Simulation summary

1. BaSrNCl (space group R3m), on the lattice of BaSrNBr: HSE06@PBE calculated smallest valence-to-conduction band gap at the same k-point 2.766 eV
2. BaSrGe2O6 (space group P4/mmm): GGA-PBE bulk elastic modulus 135 GPa